First-principles data

Compound; Space group; System; Method; Remark; Result
ordered In₀.₂₅Al₀.₇₅As; P4̄3m, No. 215; yttrium replacing aluminum, an ordered alloy; DD-RSH-CAM; -; only stable charge state q 0.00 e
otherwise H-covered GaN(0001); -; reaction SiH3* + H* → SiH4(g) (recombinative desorption) at two neighbouring top atoms (Ga-SiH3 and Ga-H), H on three top atoms in four, 1.05 nm² cell; HSE06-D3(BJ)//r²SCAN+rVV10; "not checked against measurements; the surface rearranged as it relaxed"; "reaction energy to the separated products 2.85 eV; pre-desorption reaction energy (to adsorbed products) 2.31 eV; energy of desorption of the gaseous product 0.54 eV"
Si₃H₈* → SiH₃SiH₂SiH₂* + H* on Co/Si-terminated CoSi(100) with 3.2 Me-amd per nm²; -; 1.56 nm² cell, Me-amd: N,N'-dimethylacetamidinate; harmonic transition-state theory on RPBE//rev-vdW-DF2; the layer has a lower arrangement that the search missed; log10 of the reactive sticking coefficient at 300 °C, neglecting site blocking by the layer -18.9
a 4-atom Pd cluster on α-cristobalite SiO2(101) with 2.4 OSiMe3 and 2.4 OH per nm²; -; lowest form found, unreacted with the surface; rev-vdW-DF2; "the same calculation in r2SCAN+rVV10 missed its lab check; may include a change of the surface itself; an atom lies within the surface; rests on an intact structure that is metastable against reacting with the surface"; "binding energy per atom relative to isolated adatoms (positive = bound) 0.56 eV; dissociation energy for loss of one atom as an isolated adatom 1.28 eV; fragmentation energy, N → 2 + 2 atoms, both fragments adsorbed 1.63 eV"
TiN(111) with a full NH adlayer extending the nitrogen sublattice; -; "C atom (in C6H18N3Ti; bonded to 2 H, N and C; one of 2 alike) of the adsorbed product of the step N-Ti(NEtMe)3* + NH3 → N-Ti(NH2)(NEtMe)2* + HNEtMe (earlier: Ti(NEtMe)4 binds at N-H and loses NEtMe as HNEtMe), coverage 1.08 per nm²"; RPBE ΔSCF on r²SCAN+rVV10 geometries; "its lab check passed, but had no case like this; an idealized termination; the product may have lower forms; the hole is probably overscreened in this small cell"; E_B(C 1s) (E_F = 0, calibrated to one experimental line) 286.11 eV
InN (P63mc) at a doping level of 2.0×10²¹ cm⁻³ (6.25% substitution of In by Si); -; periodic array of neutral dopants, at the undoped r2SCAN lattice, no spin-orbit coupling; TASK on r²SCAN geometries; the same calculation in HSE06 missed its lab check; "optical effective mass along the c axis (undoped host, rigid bands, same electron concentration) 0.498 m_e; optical effective mass perpendicular to the c axis (undoped host, rigid bands, same electron concentration) 0.539 m_e"
H₂O adsorbate on molybdenum (321) with ethylbenzene preadsorbed at an areal density of 1.2 nm⁻²; -; 1.67 nm² cell, PhEt: ethylbenzene; rev-vdW-DF2; "this method missed its lab check on clean surfaces; the clean surface's cell may differ in width"; ΔE_ads relative to the clean surface (positive = weaker adsorption) 0.02 eV
clean β-Ga₂O₃(010) surface; -; C atom (bonded to 3 H and C) of intact adsorbed EtOH, coverage 0.73 per nm²; r²SCAN on r²SCAN+rVV10 geometries; the surface is metastable, as it has a lower form; "C Bader charge (ground state) -0.06 e; atoms-in-molecules (AIM) charge on C with the core vacancy present and its charge counted -1.14 e; increase in the adsorbate's Bader electron population with the core hole (an overestimate of the charge transfer) 0.12"